Task: estimate the DFT-PBEsol result for HfZrSbN [P-6m2].
Answer: incompressibility 161 GPa

Q: What does PBE0 give for NiSe6Br2 [P-1]?
A: The calculated smallest valence-to-conduction band gap at the same k-point is 2.503 eV.

Q: What does PBEsol+SOC give for ordered In0.25Al0.75As0.5Sb0.5 [Cm] (remark: doubtful: it includes the strain energy of another functional's geometry)?
A: The formation enthalpy is -0.19 eV atom⁻¹.

Task: estimate the DFT-PBEsol result for GaInNAs [Pmn21] (-3% biaxial strain in the (001) plane, other dimensions held).
Answer: DOS within ~0.2 eV of E_F 0.026 states/eV per atom, energy difference ΔE with respect to the unstrained lattice 23.46 meV/atom and ⟨σ_∥⟩ (tension positive) -7.200 GPa